First-principles data

| compound | symmetry | case | functional | remark | result | measured |
|---|---|---|---|---|---|---|
| In4Ga19GeAs24 | P3m1, #156 | - | r2SCAN+D3(BJ) | doubtful | highest spin magnetic moment among all atomic sites 0.046 Bohr magnetons | - |
| Cd2AsCl(11-20) | P3m1, #156 | slab thickness = 6.6 Å | r²SCAN | - | VBM depth below vacuum 5.4 eV | - |
| rock-salt CsBr | Fm-3m | - | GGA-PBEsol | - | heat of formation -1.9 eV per atom | CsBr (CsCl type, Pm-3m): formation enthalpy = -94.3 kcal/mol (298 K) |
| Zr8C3N5 | Cm, #8 | - | r²SCAN | - | mean density of states in a window of roughly ±0.4 eV centred on EF 0.257 states/eV per atom | - |
| B2 HfCo(110) | - | slab thickness = 6.6 Å | PET-OMat-S (machine-learned potential) | not the ground state | E_surf 1.6 J m⁻² | - |
| HfZrCN | P3m1, #156 | neutral hafnium vacancy (V_Hf), vs. pure elements, 36 atoms/cell | LDA | - | formation enthalpy 7.0 eV | - |
| ordered Sn0.5Si0.5O2 | I-4, #82 | - | r²SCAN | - | heat of formation -2.2 eV per atom | - |
| Al4SiO8 | C2/m, #12 | - | MACE-MPA-0 (machine-learned potential) | without LO-TO splitting | highest Γ-point phonon frequency 897 1/cm | - |
| Ca4InAuN2 | Amm2, #38 | - | rev-vdW-DF2 | doubtful: it includes the strain energy of another functional's geometry | mixing enthalpy with respect to P21/m Ca2AuN and P21/m Ca2InN 26.52 meV/atom | - |
| B2 RuTi(110) | Pm-3m, #221 | slab thickness = 4.3 Å | r²SCAN | - | E_surf 2.6 J m⁻² | - |
| Si3Ge2C3(110) | Fmm2, #42 | slab thickness = 7.1 Å | vdW-DF-cx | doubtful: it includes the strain energy of another functional's geometry | E_surf 1.9 J m⁻² | - |
| ordered CdTe0.75Se0.25 | P-43m, #215 | - | GGA-PBEsol | - | mass density 5.793 g/cm3; nearest-neighbor distance averaged over all atoms 2.721 Å; cell parameter a 6.393 Å; average bond length from Te to its 4 closest atoms 2.802 Å; average bond length from Se to its 4 closest atoms 2.672 Å | - |